Crystal; Symmetry; Functional; E_form [eV/atom]
MgHg3Se4; #215; PET-OMAD-S (machine-learned potential); -0.44